rhombohedral ErLiS₂ [No. 166] by DFT-HSE06 (remark: 4f levels left out) -> calculated min. direct gap 4.08 eV